Computed values

| Compound | Case | Method | Remark | Result |
|---|---|---|---|---|
| a free-standing (111) film of 8 cation layers cut from polar orthorhombic (Pca21) ZrO2 | polar axis c, with 1 × (OH⁻ added on the positive face and H⁺ added on the negative face) per 46 Å² cell | r2SCAN+rVV10 | not checked against measurements | (d_1,2 − d_bulk)/d_bulk for cation planes numbered from the +P face 0.3 %; (d_2,3 − d_bulk)/d_bulk for cation planes numbered from the +P face -0.3 %; (d_3,4 − d_bulk)/d_bulk for cation planes numbered from the +P face -0.1 %; (d_4,5 − d_bulk)/d_bulk for cation planes numbered from the +P face 0.0 %; (d_5,6 − d_bulk)/d_bulk for cation planes numbered from the +P face 0.0 %; (d_6,7 − d_bulk)/d_bulk for cation planes numbered from the +P face 0.2 % |
| free-standing (011) slab of monoclinic (P21/c) HfO2 with 8 cation layers | NH groups replacing surface oxygen one for one, 3 per 37 Å² on each face | r2SCAN+rVV10 | not checked against measurements | percentage change from bulk in the separation of cation layers 1 and 2 (labelled from the surface inwards, mean of upper and lower faces) -11.2 %; percentage change from bulk in the separation of cation layers 2 and 3 (labelled from the surface inwards, mean of upper and lower faces) 1.4 %; percentage change from bulk in the separation of cation layers 3 and 4 (labelled from the surface inwards, mean of upper and lower faces) -0.4 %; percentage change from bulk in the separation of cation layers 4 and 5 (labelled from the surface inwards, mean of upper and lower faces) 0.3 % |